DFT results

## BaO₈P₂Ta in C2/m
r²SCAN results
gap slope with pressure: -41.9 meV/GPa
calculated gap slope with log volume: 2.40 eV
calculated least direct gap slope with log volume: 1.69 eV
log moment slope with log volume: 0.09
hydrostatic bulk modulus: 57.4 GPa

## MnSe₆Tl₂U₂ in C2/m
r²SCAN+rVV10 results
sizes of spin moments (with spin-orbit coupling, Mn): 4.41 μB
sizes of spin moments (with spin-orbit coupling, U): 1.92 μB
net spin moment (with spin-orbit coupling): 8.77 μB per formula unit

## SrRhSn4 in Cmcm
r²SCAN results
width of hyperbolic range: 0.00 eV
mean interband ε2 from 800 to 2500 nm: 49

## triclinic Bi₂Rh
r²SCAN+rVV10 results
formation energy: -0.21 eV/atom

## alpha-LiO₈PrW₂
HSE06 results
remark: 4f levels left out
calculated band gap: 5.02 eV

## CaF₆Te in Fm3̄m
r²SCAN results
mean Bader basin volume (Ca): 12.1 Å³
mean Bader basin volume (Te): 13.1 Å³
mean Bader basin volume (F): 18.0 Å³

## O₄Pd₂Sc in I4₁/a
r²SCAN results
interband ε2 (3 eV): 6.9
interband ε2 (5 eV): 4.5

## C₆H₈I₄N₄Pb in C2/c
r²SCAN+rVV10 results
energy above hull: 148 meV/atom
cohesive energy: 4.26 eV/atom
density: 3.61 g/cm³
formation energy with spin-orbit coupling: -0.199 eV/atom

## ThZrN2Te in P21/m
r²SCAN results
mean Bader basin volume (Th): 20.6 Å³
mean Bader basin volume (Zr): 13.0 Å³
mean Bader basin volume (N): 14.7 Å³
mean Bader basin volume (Te): 42.8 Å³

## AgCoIO6 in C2
r²SCAN results
mean Bader charge (Ag): 1.10 e
mean Bader charge (Co): 1.56 e
mean Bader charge (I): 3.49 e
mean Bader charge (O): -1.02 e

## HfTe₂ in R3̄m
HSE06 results
calculated band gap: 0.00 eV

## Tl2Cu(CO3)2 in P21/c
r²SCAN+U results
mean Bader charge (Tl): 0.81 e
mean Bader charge (Cu): 1.22 e
mean Bader charge (C): 2.34 e
mean Bader charge (O): -1.26 e

## Cr₄Mn₅V in P4/mmm
r²SCAN results
electrons per atom (filled shells, V 3d): 3.9
band centre from the Fermi level (filled shells, V 3d): -1.94 eV
electrons per atom (filled shells, Cr 3d): 5.1
band centre from the Fermi level (filled shells, Cr 3d): -2.78 eV
electrons per atom (filled shells, Mn 3d): 5.6
band centre from the Fermi level (filled shells, Mn 3d): -3.43 eV

## GdCo₂CmO₆ in Pmc2₁
r²SCAN+U results
volume: 10.7 Å³/atom

## CeCs₃S₆Sc₂ in C2/m
r²SCAN+rVV10 results
energy above hull: 22 meV/atom
cohesive energy: 4.83 eV/atom
density: 4.14 g/cm³

## AgBa₂Ni₂ in Immm
r²SCAN results
volume: 24.8 Å³/atom